Computed values

NbGe2 (space group Pnma) by r2SCAN meta-GGA -> density 7.75 g/cm³, cohesive energy 4.98 eV/atom, states at Fermi level 0.506 per eV per atom; vs observed: NbGe2 (CrSi2 type, P6222): density = 8.2 g/cm³ (x-ray density)
WIr (space group P4/mmm) by r2SCAN meta-GGA -> density 20.98 g/cm³, energy above competing phases 6 meV/atom, cohesive energy 7.84 eV/atom, states at Fermi level 0.40 per eV per atom
LiTlIn₂Se₄ (space group R3̄m) by r2SCAN+rVV10 -> density 6.56 g/cm³, energy above competing phases 26 meV/atom, cohesive energy 3.33 eV/atom
Zn16Sn8O31Se (space group Cm) by r2SCANh -> density 6.48 g/cm³
sudburyite (PdSb) (space group P6₃/mmc) by r2SCAN meta-GGA -> density 9.19 g/cm³, energy above competing phases -33 meV/atom, cohesive energy 3.75 eV/atom, states at Fermi level 0.41 per eV per atom; vs observed: density = 9.37 g/cm³ (sudburyite, directly measured)
BaGe4O9 (space group Pnc2) by r2SCAN meta-GGA -> density 5.01 g/cm³, energy above competing phases 37 meV/atom, cohesive energy 5.14 eV/atom; vs observed: BaGe4O9 (hexagonal): density = 5.09 g/cm³
BiAlS₂ (space group P2/c) by r2SCAN meta-GGA -> density 5.64 g/cm³, energy above competing phases 30 meV/atom, states at Fermi level 0.11 per eV per atom
Nd₅NSe₄ (space group C2/m) by r2SCAN meta-GGA -> density 7.05 g/cm³, energy above competing phases 14 meV/atom, states at Fermi level 0.21 per eV per atom
KSc₂AsS₂ (space group P6₃/mmc) by r2SCAN+rVV10 -> density 3.37 g/cm³, energy above competing phases 11 meV/atom, cohesive energy 4.99 eV/atom
AlSi2B4O5N4(OH) (space group P-1) by r2SCAN meta-GGA -> density 2.55 g/cm³, energy above competing phases 17 meV/atom, cohesive energy 6.40 eV/atom
Rh₄Sb₃Te₅ (space group R3) by r2SCAN meta-GGA -> density 8.71 g/cm³, energy above competing phases 15 meV/atom, cohesive energy 3.92 eV/atom, states at Fermi level 0.38 per eV per atom
NaBaBe3As3 (space group P4/nmm) by r2SCAN+rVV10 -> density 4.59 g/cm³, energy above competing phases 7 meV/atom, cohesive energy 3.71 eV/atom
Sn5Te6 (space group R-3m) by r2SCAN meta-GGA -> density 6.27 g/cm³, energy above competing phases -1 meV/atom, cohesive energy 2.97 eV/atom, states at Fermi level 0.44 per eV per atom
Ag₂In₂HfTiS₈ (space group P222₁) by r2SCAN+rVV10 -> density 5.11 g/cm³, energy above competing phases 14 meV/atom, cohesive energy 4.42 eV/atom
Ba₄P₂S (space group Cc) by r2SCAN+rVV10 -> density 4.72 g/cm³, energy above competing phases -30 meV/atom, cohesive energy 4.35 eV/atom
Bi₁₂NbO₂₀ (space group I23) by r2SCAN+rVV10 -> density 9.07 g/cm³, energy above competing phases 33 meV/atom, cohesive energy 4.34 eV/atom, states at Fermi level 0.14 per eV per atom
CdZn2Be2S5 (space group P21) by r2SCAN+rVV10 -> density 3.87 g/cm³, energy above competing phases 25 meV/atom, cohesive energy 3.80 eV/atom
SiC (space group R3m) by r2SCAN meta-GGA -> density 3.22 g/cm³, energy above competing phases -298 meV/atom, cohesive energy 6.44 eV/atom; vs observed: SiC (phase not stated): density = 3.2 g/cm³ (fibre), cohesive energy = 6.34 eV per atom (bulk 3D crystal)
Nb2O5 (space group P42/m) by r2SCAN meta-GGA -> density 4.65 g/cm³, energy above competing phases 72 meV/atom, cohesive energy 6.68 eV/atom; vs observed: Nb2O5 (monoclinic): density = 4.6 g/cm³; Nb2O5 (phase not stated): cohesive energy = 6.85 eV per atom (atomization enthalpy at 298 K, from measured heats, thermochemical cycle)
Ba2AsSe (space group I41/amd) by r2SCAN meta-GGA -> density 4.64 g/cm³, energy above competing phases 143 meV/atom, cohesive energy 4.07 eV/atom
LiSbO₃ (space group R3̄) by r2SCAN meta-GGA -> density 5.68 g/cm³, cohesive energy 4.35 eV/atom
emplectite (BiCuS₂) by r2SCAN+D4 -> density 6.46 g/cm³; vs observed: density = 6.38 g/cm³ (emplectite, 298 K, specific gravity)
CrSiTeO₈ (space group C222₁) by r2SCAN meta-GGA -> density 3.20 g/cm³, energy above competing phases 30 meV/atom, cohesive energy 4.76 eV/atom
LaMoN₃ (space group Pna2₁) by r2SCAN meta-GGA -> density 7.01 g/cm³, energy above competing phases 8 meV/atom, cohesive energy 5.88 eV/atom